Calculated properties

According to HSE06, a Si vacancy near the interface of HfO2 on Si(001) (3.0 Å into the Si from interface 2, the lower (001) face of Si against HfO2, at a site bonded to 4 Si) (remark: one site in one model; this method missed its lab check) has an isotropic Si-29 hyperfine coupling constant of the atom with the largest spin density, charge state -1 of -179.8 MHz.
According to HSE06, H interstitial near the Si(001) interface with Si2N2O (1.0 Å into the Si from interface 1, bonded to 1 Si at charge +1, bonded to 1 Si at charge -1) (remark: one site in one model; this method missed its lab check) has an isotropic Si-29 hyperfine coupling constant of the atom with the largest spin density, charge state 0 of -216.8 MHz.